Computed values

We ran GGA-PBEsol on an In_Ge center in diamond-cubic Ge [Fd-3m] (defect charge of -1) and found that its nearest-neighbor In–Ge distance (4 Ge atoms) is 2.55 Å.